Sr2NiMoO6 in I4/m, (001) surface / r²SCAN+U / surface energy: 1.25 J/m2
cubic NaSr3 in Pm-3m / r²SCAN / shear modulus: 4 GPa / Young's modulus: 11 GPa